Calculated properties

| Formula | Space group | System | Theory | Nearest-neighbour Cl–Ga distance, charge state +2 [Å] | off-center displacement of Cl (charge state +2) [Å] | Nearest-neighbour Cl–Ga distance, charge state 0 [Å] | off-center displacement of Cl (charge state 0) [Å] |
|---|---|---|---|---|---|---|---|
| ordered Ga0.875Al0.125As | F-43m | chlorine atom occupying an arsenic lattice site, ordered alloy, 16e site, CN = 4 (Ga), mean bond 2.46 Å | r2SCAN | 2.66 | 0.05 | 2.41 | 0.96 |